Simulation summary

PBEsol predicts that MoC (F-43m) has a volume of 12.5 Å³ per atom.